- pyrite-type FeTe2 in Pa-3: DFT-r2SCAN (remark: doubtful) mean density of states in a window of roughly ±0.4 eV centred on E_F 0.155 states/eV per atom
- TaW2MoSe8 in Pmm2: rev-vdW-DF2 mean density of states in a window of roughly ±0.4 eV centred on E_F 0.258 states/eV per atom
- HfNb3O8 in Pmmm, -0.8% biaxial strain in the (001) plane: DFT-PBEsol mean density of states in a window of roughly ±0.4 eV centred on E_F 0.425 states/eV per atom, strain energy 2.805 meV/atom, average in-plane stress (tensile positive) -4.667 GPa
- orthorhombic Sn2Nb in Fddd, orthorhombic, uniaxial strain ε = +0.5% along [010]: DFT-PBE mean density of states in a window of roughly ±0.4 eV centred on E_F 0.506 states/eV per atom
- AgRu in P-6m2: RPBE mean density of states in a window of roughly ±0.4 eV centred on E_F 1.334 states/eV per atom
- tetragonal MoRe2O9 in P4/mmm, tetragonal: DFT-PBEsol mean density of states in a window of roughly ±0.4 eV centred on E_F 0.163 states/eV per atom
- NbWS3Te in Pmm2: vdW-DF-cx mean density of states in a window of roughly ±0.4 eV centred on E_F 0.457 states/eV per atom
- Hf2Zr3Se10 in I4/mmm: LAK (remark: doubtful) mean density of states in a window of roughly ±0.4 eV centred on E_F 0.256 states/eV per atom
- monoclinic Pd2TeSe3 in Pc, monoclinic, (001)-plane biaxial strain: -4.5%: r²SCAN+rVV10 mean density of states in a window of roughly ±0.4 eV centred on E_F 0.356 states/eV per atom
- monoclinic BiGaNb in Cc, monoclinic: WC mean density of states in a window of roughly ±0.4 eV centred on E_F 0.577 states/eV per atom
- monoclinic Ru3WO8 in P2/m, monoclinic: optB86b-vdW (remark: doubtful: the average over energy may be far from the value at the Fermi level itself, and can even change the other way) mean density of states in a window of roughly ±0.4 eV centred on E_F 0.648 states/eV per atom
- TiRu3O8 in C2/m: DFT-r2SCAN mean density of states in a window of roughly ±0.4 eV centred on E_F 0.639 states/eV per atom
- magnetite (Fe3O4) in Fd-3m, +2% uniaxial strain along [001], other dimensions held: DFT-PBEsol mean density of states in a window of roughly ±0.4 eV centred on E_F 0.499 states/eV per atom, spin polarization near E_F -67.83 %, largest on-site spin moment 3.507 μB, axial stress under uniaxial loading (tensile positive) 4.951 GPa; vs lab value: unstrained Fe3O4 (Fd-3m): ordered moment = 3.82 μB (single crystal, for Fe, 298 K, A (tetrahedral) site, 1.2% Ti, room temperature uncertain)
- MoReS2Te2 in Imm2, +1% biaxial strain in the (010) plane: DFT-r2SCAN mean density of states in a window of roughly ±0.4 eV centred on E_F 0.390 states/eV per atom, strain energy 1.864 meV/atom, average in-plane stress (tensile positive) 1.259 GPa
- rhombohedral NbZr6N7 in R-3m, rhombohedral, (0001)-plane biaxial strain: -0.5%: BLYP mean density of states in a window of roughly ±0.4 eV centred on E_F 0.340 states/eV per atom
- Sr2RuSnO6 in P4/mbm: DFT-PBEsol mean density of states in a window of roughly ±0.4 eV centred on E_F 0.324 states/eV per atom, spin polarization near E_F -8.37 %, largest on-site spin moment 0.675 μB, ΔE vs. I4/m order -33.01 meV/atom